DFT results

Calculations on a C_O-N_O pair in monoclinic hafnium oxide (space group P21/c) with HSE06 hybrid DFT (remark: a level of C_O–N_O may be missing) yield a complex binding energy (> 0 is attractive) for Fermi level in the middle of the gap of 2.80 eV, a complex binding energy (> 0 is attractive) for Fermi level at the conduction band minimum of -0.54 eV and a complex binding energy (> 0 is attractive) for neutral defects of 3.05 eV.

Calculations on a C_O-C_O pair in m-zirconia with HSE06 hybrid DFT (remark: a level of C_O–C_O may be missing) yield a complex binding energy (> 0 is attractive) for (C_O–C_O)^{4+} from C_O^{+} + C_O^{3+} of 4.73 eV, a complex binding energy (> 0 is attractive) for (C_O–C_O)^{2+} from C_O^{+} + C_O^{+} of 5.89 eV, a complex binding energy (> 0 is attractive) for (C_O–C_O)^{+} from C_O^{2-} + C_O^{3+} of 5.26 eV, a complex binding energy (> 0 is attractive) for (C_O–C_O)^{0} from C_O^{2-} + C_O^{2+} of 4.71 eV, a complex binding energy (> 0 is attractive) for (C_O–C_O)^{2-} from C_O^{2-} + C_O^{0} of 2.44 eV and a complex binding energy (> 0 is attractive) for (C_O–C_O)^{4-} from C_O^{2-} + C_O^{2-} of -0.90 eV.